a-HfO<sub>2</sub> with an OH site density of 6.7 sites/nm², reaction O-H* + Mo(cht)(CO)3 → O-Mo(CO)3(cht·H)* (Mo(cht)(CO)3 = tricarbonyl(cycloheptatriene)molybdenum), surface cell area 1.19 nm² by rev-vdW-DF2//r2SCAN+rVV10 (remark: not checked against measurements; one patch of a glass that a learned potential made) => adsorbed-product state energy with respect to the isolated reactants (with annealing of the surface) -0.37 eV